DFT results

Task: estimate the PBEsol result for a neutral Fe vacancy (V_Fe) in ZrFe intermetallic (Pm-3m, no. 221) (32-site supercell, μ_Zr at the Zr-rich limit) (remark: doubtful: the cells may be in different spin or electronic states, so their differences needn't come from the stated change).
Answer: formation energy 0.38 eV

Task: estimate the HSE06 result for a neutral Mn vacancy in Mn3WO6 (R-3) (40-atom cell, from the pure elements) (remark: not the ground state; doubtful: it includes the strain energy of another functional's geometry).
Answer: formation energy 3.12 eV

Task: estimate the HSE06 result for a neutral Au vacancy (site 2 of 3) in AuSn3 (C2) (32-atom cell, Sn-rich) (remark: doubtful: it includes the strain energy of another functional's geometry).
Answer: formation energy 0.72 eV

Q: What does TM give for a neutral Ru-on-Ir antisite (14-fold site) in RuIr2NiAl4 (P4mm) (32-atom cell, from the pure elements) (remark: doubtful: it includes the strain energy of another functional's geometry)?
A: The formation energy is 0.16 eV.

Q: What does PET-OMat-S (machine-learned potential) give for a neutral Ti antisite on the Au site (Ti_Au) in Ti4AuInN2 (titanium gold indium nitride) (P-6m2, no. 187) (32-atom host supercell, chemical potentials taken from the elemental phases)?
A: The formation energy is 0.59 eV.

Q: What does optB88-vdW give for a neutral Ta vacancy (V_Ta) in Ta2ReS5Se (Cm, no. 8) (36-atom host supercell, chemical potentials taken from the elemental phases) (remark: doubtful: it includes the strain energy of another functional's geometry)?
A: The formation energy is 6.49 eV.

Task: estimate the PBEsol result for a neutral Pd antisite on the Ca site (Pd_Ca) (16-fold site) in Ca3Pd7Ag2 intermetallic (C2/m, no. 12) (36-atom host supercell, chemical potentials taken from the elemental phases) (remark: doubtful: it relaxed to a cell whose proportions differ from the given one's by over 8%).
Answer: formation energy 2.47 eV

Q: What does PBEsol give for a neutral F vacancy (V_F) (next to 1 Al and 1 Co) in CoAl2F9 (cobalt aluminum fluoride) (P-3m1, no. 164) (36-atom host supercell, chemical potentials taken from the elemental phases)?
A: The formation energy is 2.41 eV.

Q: What does PBEsol give for a neutral H interstitial defect (H_i) in MgY3Sc3Se8 (magnesium yttrium scandium selenide) (R-3m, no. 166) (30-atom host supercell, chemical potentials taken from the elemental phases)?
A: The formation energy is 0.26 eV.

Task: estimate the HSE06 result for a neutral Nb vacancy (V_Nb) (4-fold site) in Nb5Ga2Sb (niobium gallium antimonide) (I4/mcm, no. 140) (32-atom host supercell, chemical potentials taken from the elemental phases) (remark: doubtful: it includes the strain energy of another functional's geometry).
Answer: formation energy 3.31 eV

Q: What does r²SCAN give for a neutral Al antisite on the B site (Al_B) (next to 1 P) in Al3B2P3As2 (R3m, no. 160) (70-atom host supercell, chemical potentials taken from the elemental phases)?
A: The formation energy is -1.18 eV.

Q: What does r²SCAN give for a neutral Pd vacancy (V_Pd) (site 2 of 3) in Pd5AuAl6 intermetallic (P2/m, no. 10) (24-atom host supercell, chemical potentials taken from the elemental phases)?
A: The formation energy is 1.78 eV.

Task: estimate the r²SCAN result for a neutral La vacancy (V_La) (10-fold site) in La3Pt2 intermetallic (R-3, no. 148) (30-site supercell, μ_La at the La-rich limit) (remark: doubtful: a label or description may not fit the structure that was computed).
Answer: formation energy 0.69 eV

Task: estimate the r²SCAN result for a neutral La antisite on the Pd site (La_Pd) (site 1 of 3) in La2PtPd5 intermetallic (Pbam, no. 55) (32-atom host supercell, chemical potentials taken from the elemental phases).
Answer: formation energy 1.34 eV

Q: What does LDA give for a neutral Zr vacancy (site 2 of 3) in Zr3Ti4NiSi8 (Pm) (32-atom cell, from the pure elements) (remark: doubtful: it includes the strain energy of another functional's geometry)?
A: The formation energy is 3.84 eV.

Task: estimate the LDA result for a neutral Cu antisite on the W site (Cu_W) (site 2 of 3) in W4IrCuAl10 intermetallic (P4/mmm, no. 123) (32-atom host supercell, chemical potentials taken from the elemental phases) (remark: doubtful: it includes the strain energy of another functional's geometry).
Answer: formation energy -0.26 eV

Task: estimate the vdW-DF3-opt2 result for a neutral In self-interstitial (In_i) in In3Ga3AlSb7 (indium gallium aluminum antimonide) (Cm, no. 8) (42-atom host supercell, chemical potentials taken from the elemental phases) (remark: doubtful: it includes the strain energy of another functional's geometry).
Answer: formation energy 1.39 eV

Q: What does PBEsol+D3(BJ) give for a neutral Cu interstitial defect (Cu_i) in ordered AlP0.4Sb0.6 (I-4m2, no. 119) (50-atom host supercell, chemical potentials taken from the elemental phases) (remark: doubtful: it includes the strain energy of another functional's geometry)?
A: The formation energy is 1.56 eV.

Task: estimate the MACE-MPA-0 (machine-learned potential) result for a neutral O self-interstitial (O_i) in Ba2TiRuO6 (barium titanium ruthenium oxide) (P4/mmm, no. 123) (30-atom host supercell, chemical potentials taken from the elemental phases).
Answer: formation energy 1.56 eV

Task: estimate the PBEsol result for a neutral Ir antisite on the Nb site (Ir_Nb) (12-fold site) in Nb4Ru5Ir intermetallic (P-1, no. 2) (30-atom host supercell, chemical potentials taken from the elemental phases).
Answer: formation energy 0.66 eV

Task: estimate the MACE-MPA-0+D3(BJ) (machine-learned potential) result for a neutral Se vacancy (V_Se) (site 4 of 7) in Cd6Zn2SSe7 (P3m1, no. 156) (48-atom host supercell, chemical potentials taken from the elemental phases).
Answer: formation energy 2.34 eV

Q: What does MS-B86bl give for a neutral Mo vacancy (V_Mo) in MoIrCo3Ni3 intermetallic (P-4m2, no. 115) (32-atom host supercell, chemical potentials taken from the elemental phases) (remark: doubtful: it includes the strain energy of another functional's geometry)?
A: The formation energy is 1.69 eV.

Q: What does PBEsol give for a neutral Cu vacancy (V_Cu) (next to 2 Cu, 4 Pt and 6 Zn) in Pt2Cu3Zn3 intermetallic (Pmmm, no. 47) (32-atom host supercell, chemical potentials taken from the elemental phases)?
A: The formation energy is 1.00 eV.

Task: estimate the PBEsol result for a neutral Pd vacancy (site 2 of 4) in Ta2CrPd9 (P4/mmm) (24-atom cell, from the pure elements).
Answer: formation energy 2.52 eV